1. a single Ag adatom on Al(111) under 3% of biaxial tension: r2SCAN+rVV10 adatom–Al bond length (shortest) at the most stable site 2.57 Å, height above the topmost atom of the clean surface at the most stable adsorption site 1.87 Å, Bader charge in the most favourable adsorption site -0.96 e, unsigned Hirshfeld spin moment of the adatom in its ground-state adsorption site 0.00 Bohr magnetons, hcp versus fcc hollow energy difference, hcp minus fcc 0.015 eV